Computed values

As₂BaNa₄ in R3̄m, #166
functional: r2SCAN+SOC
m_h* (harmonic average over directions): 0.384 m0

GaI2 in C2, (100) surface, 16.5 Å film
functional: rMS-RPBEl
remark: doubtful: it includes the strain energy of another functional's geometry
surface energy γ: -0.04 J/m2

Mg4Au2In in R-3m, neutral Mg vacancy (10-fold site), 28-atom cell, from the pure elements
functional: MS1
defect formation energy: 0.71 eV

Ba2Ti5O9 in P4/mmm, neutral H interstitial, 32-atom cell
functional: PBEsol
electronic density of states near the Fermi level (within about 0.4 eV): 0.319 states/eV per atom

ordered Cs₀.₅K₁.₅AuSb in Pm, #6, neutral Kᵢ defect, 32-atom simulation cell, with respect to the elemental phases
functional: r²SCAN
remark: doubtful
defect formation energy: 1.21 eV

CaIrMg₂ in Cmcm, #63, (100) slab, film thickness 10.6 Å
functional: r2SCAN+SOC
remark: doubtful: it includes the strain energy of another functional's geometry
surface energy γ: 1.09 J/m2

Sb₂Ti₅Zn in I4/mcm, #140, (101) slab, film thickness 6.9 Å
functional: HSE06
electronic density of states near the Fermi level (within about 0.2 eV): 0.591 states/eV per atom

CGe₄Si in I4̄m2, #119, neutral Siᵢ defect, 30-atom simulation cell, with respect to the elemental phases
functional: TPSS
remark: doubtful: it includes the strain energy of another functional's geometry
defect formation energy: -0.16 eV

YAlSi in P31m, neutral Y vacancy, 54-atom cell
functional: r²SCAN
mean outward displacement of first-shell atoms from the defect site: -0.053 Å
maximum atomic displacement in the host lattice: 0.374 Å

Au₂CuNi₃Sn₆ in P3̄1m, #162
functional: SevenNet-l3i5 (machine-learned potential)
remark: without LO-TO splitting
top zone-centre optical mode: 213 cm^-1

AuS₂ScSeSn in Cmcm, #63
functional: r²SCAN
effective mass of electrons: 0.32 m0

ordered BaAl₀.₂₅In₀.₇₅SnH in P3m1, #156
functional: r²SCAN
formation energy per atom: -0.60 eV atom⁻¹

CdLiRbS₂ in I4̄m2, #119, Pd_Li defect, substitution level 1/5
functional: HSE12
remark: doubtful
computed largest energy gap near the Fermi level: 1.681 eV

Sr4IrO6 in R-3c, Sn substituting for Ir, 1 in 4
functional: r2SCAN+rVV10
substitution energy E_sub: -2.71 eV

Ca₂GaNi₃Si₄ in P4̄m2, #115, Sr_Ca defect, substitution level 1/8
functional: HSE06
remark: doubtful: the cells may differ in a second way, such as a distortion that only some of them made, so their differences needn't come from the stated change
electronic density of states near the Fermi level (within about 0.4 eV): 0.282 states/eV per atom

Mg8Ru4AlIn3 in Imm2
functional: PET-OMat-S (machine-learned potential)
bulk elastic modulus: 78 GPa

BI₁₂Zr₆ in R3̄, #148
functional: LDA
remark: doubtful: the average over energy may be far from the value at the Fermi level itself, and can even change the other way
electronic density of states near the Fermi level (within about 0.4 eV): 0.188 states/eV per atom

Ba₂LaO₆Rh in Fm3̄m, #225, S_O defect, substitution level 1/18
functional: r²SCAN
electronic density of states near the Fermi level (within about 0.4 eV): 0.254 states/eV per atom
spin polarization ratio near the Fermi energy: -86.12 %
net spin magnetisation per cell: 6 Bohr magnetons
largest single-site spin moment (m_max): 1.044 Bohr magnetons

NiSn₃ in P6₃/m, #176, (0001) slab, film thickness 7.9 Å
functional: PBEsol
remark: doubtful
electronic density of states near the Fermi level (within about 0.2 eV): 0.561 states/eV per atom

S₄SnTe in Pmn2₁, #31, sheet, 3-layer stack
functional: r2SCAN+D3(BJ)
m_h* (harmonic average over directions): 0.554 m0

B2 iron monoaluminide, Cr_Fe defect, substitution level 1/16
functional: r2SCAN+rVV10
remark: doubtful
electronic density of states near the Fermi level (within about 0.4 eV): 0.618 states/eV per atom
spin polarization ratio near the Fermi energy: -47.15 %
net spin magnetisation per cell: 26.6 Bohr magnetons
largest single-site spin moment (m_max): 3.141 Bohr magnetons

RbKMoCl4Br2 in C2
functional: PBEsol
net magnetization: 0.22 μ_B/atom

As₂Co₂CuO₈ in P1̄, #2, (001) slab, film thickness 18.7 Å
functional: HISS
largest single-site spin moment (m_max): 2.700 Bohr magnetons

Au₂InMg₃ in Pmc2₁, #26, Zn_In defect, substitution level 1/4
functional: r2SCAN+SOC
electronic density of states near the Fermi level (within about 0.4 eV): 0.284 states/eV per atom